Calculated properties

Q: What does B3LYP-D4/C-PCM with no outer waters give for aqueous [Mg(H3SiO4)(H2O)5]⁺ (octahedral, singlet, ligand bound by 1 O, protonated at O ×3; ligand, in any protonation state: silicate)?
A: The bond length from Mg to the ligand's O is 1.989 Å, the shortest bond length from Mg to water is 2.105 Å and the longest bond length from Mg to water is 2.140 Å.